DFT results

compound  space group  case  functional  calculated band gap E$_g$ [eV]  experiment
MgAg2La  Fm-3m  (110) surface, 5.0 Å film  revPBE  0.00  -
(001)-oriented α-cristobalite silica surface  -  12.0 Å film  HSE06@PBE  5.75  bulk SiO2 (α-quartz, P3121): band gap = 8.9 eV
Ga4AlAsP3Sb  Cm  -  PBE+D3(BJ)  0.77  -
(11$\bar{2}$0)-oriented GaAlN$_2$ surface  P3m1  4.7 Å film  HSE06@PBE  2.85  -